First-principles data

A neutral V(Y) center in Al8AgY2 (P4/mmm) (33 atoms/cell) was studied in DFT (r2SCAN), where its density of states within about 0.4 eV of the Fermi energy equals 0.306 states/eV per atom.

CuZn15Zr16 (Fm-3m) was studied in hybrid DFT (HSE06), where its density of states within about 0.4 eV of the Fermi energy equals 0.369 states/eV per atom.

TaTiN (P3m1) was studied in r2SCAN+D3(BJ)-ATM, where its density of states within about 0.4 eV of the Fermi energy equals 0.271 states/eV per atom.

Within DFT-PBEsol, a neutral Sc vacancy in ScTi3 (P63/mmc) (24-atom cell) is found to have a density of states within about 0.4 eV of the Fermi energy of 1.415 states/eV per atom.

Within DFT-PBEsol, Ga substituting for Rh in Rh3Se8 (R-3) (1 in 9) is found to have a density of states within about 0.4 eV of the Fermi energy of 0.352 states/eV per atom.

Within DFT-PBEsol, PbCuAu2Te4 (Fmm2) is found to have a density of states within about 0.4 eV of the Fermi energy of 0.527 states/eV per atom.

A Nb(Ta) center in MoWTa2P4 (P-6m2) (1 out of 8) was studied in DFT (r2SCAN), where its density of states within about 0.4 eV of the Fermi energy equals 0.411 states/eV per atom.

A Zn(Ga) center in GaRhLa (P4/nmm) (1 out of 8) was studied in HISS, where its density of states within about 0.4 eV of the Fermi energy equals 0.548 states/eV per atom.

A neutral Bi(Sc) center in BiSn3Sc2 (I41/amd) (24 atoms/cell) was studied in DFT (r2SCAN), where its density of states within about 0.4 eV of the Fermi energy equals 0.471 states/eV per atom.

Within r2SCAN+SOC, a neutral Ge(Si) center in Ag2CaGeSi (I4mm) (25 atoms/cell) is found to have a density of states within about 0.4 eV of the Fermi energy of 0.295 states/eV per atom.

Within DFT (r2SCAN), a Zn(Ir) center in A15 IrNb3 (1 out of 8) is found to have a density of states within about 0.4 eV of the Fermi energy of 0.723 states/eV per atom.

A Co(Pt) center (site 5 of 6) in Pd4Pt6Si5 (C2) (1 out of 12) was studied in HSE03, where its density of states within about 0.4 eV of the Fermi energy equals 0.285 states/eV per atom.

Within BLYP, CrB-type TaB is found to have a density of states within about 0.4 eV of the Fermi energy of 0.214 states/eV per atom.

Within DFT (r2SCAN), a neutral V(S) center (next to 3 Sn) in Sn3TaS4Se4 (P2/m) (24 atoms/cell) is found to have a density of states within about 0.4 eV of the Fermi energy of 0.272 states/eV per atom.

Within DFT (LDA), Ir8ReMn (P4/m) is found to have a density of states within about 0.4 eV of the Fermi energy of 0.924 states/eV per atom, a spin polarization near EF of -1.58 % and a maximum site-projected spin moment of 2.433 μ_B.

Within DFT (r2SCAN), a W(Sc) center (next to 8 Sc and 4 Y) in Sc3Y2 (I4/mmm) (1 out of 15) is found to have a density of states within about 0.4 eV of the Fermi energy of 1.541 states/eV per atom.

Within DFT (r2SCAN), a neutral Si vacancy in Ta2SiGe (Pmm2) (32-atom cell) is found to have a density of states within about 0.4 eV of the Fermi energy of 0.451 states/eV per atom.

GaNiFe6N2 (Fm-3m) was studied in DFT (LDA), where its density of states within about 0.4 eV of the Fermi energy equals 1.096 states/eV per atom, its spin polarization near EF equals -6.68 % and its maximum site-projected spin moment equals 1.060 μ_B.

CuCo3O (Pm-3m) was studied in LDA (VWN), where its density of states within about 0.4 eV of the Fermi energy equals 1.109 states/eV per atom, its spin polarization near EF equals -72.08 % and its maximum site-projected spin moment equals 1.228 μ_B.

Within AM05, a neutral V(Ru) center in Ir3Ru (P4/mmm) (32 atoms/cell) is found to have a density of states within about 0.4 eV of the Fermi energy of 0.980 states/eV per atom.

Within DFT (r2SCAN), AlCr3Y2 (R-3m) is found to have a density of states within about 0.4 eV of the Fermi energy of 1.255 states/eV per atom.

Within r2SCAN+rVV10, a neutral Zr(i) center in Mn2ZrLiSe6 (P-3m1) (30 atoms/cell) is found to have a density of states within about 0.4 eV of the Fermi energy of 0.357 states/eV per atom, a spin polarization near EF of 72.74 %, a net spin magnetization integrated over the cell of 24.07 μ_B and a maximum site-projected spin moment of 4.215 μ_B.

W2Ta3TiN6 (P3m1) was studied in N12, where its density of states within about 0.4 eV of the Fermi energy equals 0.378 states/eV per atom and its maximum site-projected spin moment equals 0.000 μ_B.

An Ag(Ni) center in Al2NiSr (R3m) (doped with 25% silver) was studied in HSEsol, where its density of states within about 0.4 eV of the Fermi energy equals 0.451 states/eV per atom.